1. AgTaNbMo3 in Cmm2: HSE06 calculated electronic band gap 0.00 eV